Formula, Case, Functional, Remark, Result
Langmuir–Hinshelwood step MoO2I2* + AlH2* → AlH2I* + MoO2I* on Mo(110), -, optB88-vdW//rev-vdW-DF2, this method puts whole depositions too far uphill; a bond is so stretched that an adsorbate may be little more than its pieces, "reaction energy relative to isolated adsorbed species, without coadsorbate interactions -0.17 eV"
methylated amorphous SiO2 with 2.8 × 10¹⁴ Si-CH3/cm² and 1.4 × 10¹⁴ OH/cm² (SiOCH model), "reaction C8H18O3P* + H2 → OctPO3H2 + H* at a full inhibitor layer of octylphosphonic acid (bound by OctPO3H2 + OH* → PC8H18O3* + H2O; 0.7 per nm²), 1.45 nm² periodic slab model", rev-vdW-DF2//r2SCAN+rVV10, r2SCAN+rVV10 missed its lab check on layers' densities and losses; one patch of a glass that a learned potential made; the slab may have a lower form, "ΔE, separated reactants → adsorbed products 0.89 eV; ΔE, separated reactants → separated products 1.59 eV; energy of desorption of the volatile product 0.69 eV"